First-principles data

Compound	Space group	Functional	Remark	Top optical phonon [cm⁻¹]
Pd7Zn	I4/mmm	PET-OMAD-S (machine-learned potential)	without LO-TO splitting	231